Computed values

- Mo6Ga31 (space group P-1): r2SCAN cell volume per atom 17.3 A^3/atom
- Bi3AgO6 (space group Cmc21, #36): HSE06 computed E_gap 0.00 eV
- V3NiIr2 (space group Cmmm): r2SCAN (remark: metallic, and in good metals electrons carry most of the heat) Pugh's ratio B/G 2.20, P-wave velocity VP 5.67 km s⁻¹, transverse sound velocity 3.02 km s⁻¹, Debye sound velocity vD 3.37 km s⁻¹, TD 426 K, minimum lattice thermal conductivity κ_min 1.2 W/mK
- Ti2Fe3Ge (space group P63/mmc): r2SCAN Im ε_inter at ħω = 3 eV 18, Im ε_inter at ħω = 5 eV 6.3
- Pt6Co2V (space group Fmmm, #69): r2SCAN V 3d partial density of states at the Fermi level per eV per V atom 1.05, Co 3d partial density of states at the Fermi level per eV per Co atom 0.73, Pt 5d partial density of states at the Fermi level per eV per Pt atom 0.37
- C5H3BrO2 (space group Pna21, #33): r2SCAN+rVV10 shifted to the HSE06 gap absorption threshold for vertical transitions at α = 1 μm⁻¹ 3.87 eV, computed E_onset − Eg 0.26 eV, absorption threshold for vertical transitions at α = 10 μm⁻¹ 3.93 eV, α_dir(589 nm) 0.00 per μm, ideal solar cell efficiency η (thickness L = 0.5 μm, direct absorption) 0.1 %
- Mn2V3SbP6O24 (space group P1, #1): r2SCAN+U shifted to the HSE06 gap absorption threshold for vertical transitions at α = 1 μm⁻¹ 3.27 eV, computed E_onset − Eg 0.06 eV, absorption threshold for vertical transitions at α = 10 μm⁻¹ 5.52 eV, α_dir(589 nm) 0.00 per μm, ideal solar cell efficiency η (thickness L = 0.5 μm, direct absorption) 1.0 %
- AgMg5 (space group Cm, #8): r2SCAN C44 32.5 GPa, C55 22.6 GPa, C66 37.5 GPa, C15 -3.7 GPa, C25 7.0 GPa, C35 1.2 GPa
- In2SrBa (space group P4/mmm, #123): r2SCAN Ba 5d partial density of states at the Fermi level per eV per Ba atom 0.41, Sr 4d partial density of states at the Fermi level per eV per Sr atom 0.35, In 5s partial density of states at the Fermi level per eV per In atom 0.045, In 5p partial density of states at the Fermi level per eV per In atom 0.53
- MnCuAuGa (space group F-43m): r2SCAN (remark: elastically unstable) density 10.8 g/cm^3
- Ni9Ti2Sb (space group P4/mmm, #123): r2SCAN electric field gradient Vzz at Ti 0.06 ×10²¹ V/m², EFG asymmetry parameter η at the Ti site 0.00, magnitude of e²qQ/h at the Ti site 0.356 MHz, maximum titanium nuclear quadrupole resonance (NQR) frequency 0.076 MHz, electric field gradient Vzz at Sb 4.67 ×10²¹ V/m², EFG asymmetry parameter η at the Sb site 0.00
- ZnAuPt2 (space group R-3m, #166): r2SCAN Pt 5d orbital occupancy per atom 9.2, centroid of the occupied Pt 5d PDOS (EF = 0) -3.23 eV, Au 5d orbital occupancy per atom 9.7, centroid of the occupied Au 5d PDOS (EF = 0) -4.33 eV, Zn 3d orbital occupancy per atom 10, centroid of the occupied Zn 3d PDOS (EF = 0) -7.54 eV
- LaNaS2 (space group R-3m, #166): r2SCAN+rVV10 distance between the nearest lanthanum and sulfur atoms 2.89 Å, distance between the nearest sodium and sulfur atoms 2.97 Å
- CaLiGe2 (space group Pnma, #62): r2SCAN CIELAB lightness L* 68, CIELAB a* -4, CIELAB b* -6, chroma in the CIE L*a*b* colour space 7
- RhPt2Au (space group R-3m): r2SCAN average interband ε₂ between 800 and 2500 nm 57
- In2Pd8S (space group Immm, #71): r2SCAN Pd 4d orbital occupancy per atom 9.3, centroid of the occupied Pd 4d PDOS (EF = 0) -2.73 eV, In 5s orbital occupancy per atom 1.1, centroid of the occupied In 5s PDOS (EF = 0) -6.24 eV, In 5p orbital occupancy per atom 2.0, centroid of the occupied In 5p PDOS (EF = 0) -3.59 eV